Calculated properties

We ran transition-state theory on optB88-vdW//r2SCAN+rVV10 on the reaction Ge2H6 → GeH2(GeH3)* + H* on unpassivated, adsorbate-free p(2x2) Si₀.₅Ge₀.₅(100) with buckled surface dimers (in-plane cell area 1.22 nm², pressure of the gas 10 Pa) (remark: r2SCAN+rVV10 missed its lab check on sticking probabilities; a lower path may exist; one random arrangement of the alloy) and found that its activation energy for reaction out of the adsorbed state from the Arrhenius equation at 250 °C is 0.24 eV, its log10 of the surface reaction rate constant relative to the adsorbed state, k in s⁻¹, T = 250 °C is 9.3, its log10 of the backward rate constant (s⁻¹) at 250 °C is -1.7 and its log10(forward TOF / s⁻¹) at 250 °C, without the back reaction is 3.3.